CuInMo2O8 in No. 15
functional: r²SCAN + SOC
remark: The undoped crystal's own electrons and holes change the coefficient by 10 μV/K or more up to 10¹⁹ per cm³ at 600 K and up to 10²⁰ at 900 K, and the second set's often at heavier doping and lower temperature too. Those values, of which some even have their sign reversed, hang on the gap, and on giving electrons and holes the same relaxation time. r2SCAN usually makes a gap too narrow. HSE06 gives these bands a gap of 1.18 eV
ni(300 K): 8.4e+15 per cm³
ni(600 K): 3.9e+18 per cm³
ni(900 K): 4e+19 per cm³

PdSiSe3 in No. 12
functional: HSE06 + SOC
ni(900 K): 2.4e+15 per cm³

AgHg2AlTe4 in No. 121
functional: HSE06 + SOC
ni(600 K): 7.5e+15 per cm³
ni(900 K): 1.7e+17 per cm³

BaPt2P3 in P21/c
functional: r²SCAN + SOC
remark: The undoped crystal's own electrons and holes change the coefficient by 10 μV/K or more up to 10¹⁸ per cm³ at 300 K, up to 10²⁰ at 600 K and up to 10²⁰ at 900 K, and the second set's often at heavier doping and lower temperature too. Those values hang on the gap, and on giving electrons and holes the same relaxation time. r2SCAN usually makes a gap too narrow. HSE06 gives these bands a gap of 0.46 eV
ni(300 K): 6.6e+17 per cm³
ni(600 K): 1.5e+19 per cm³
ni(900 K): 6.2e+19 per cm³

BaPdSi in No. 198
functional: HSE06 + SOC
ni(300 K): 9.6e+20 per cm³
ni(600 K): 9.9e+20 per cm³
ni(900 K): 1e+21 per cm³

Ag3InGa2Se6 in No. 82
functional: HSE06 + SOC
ni(900 K): 1.3e+16 per cm³

CsPt2Se3 in R-3m
functional: HSE06 + SOC
ni(900 K): 1.4e+16 per cm³

Sr4Sn4O11 in No. 6
functional: HSE06 + SOC
ni(600 K): 9.3e+16 per cm³
ni(900 K): 1.4e+18 per cm³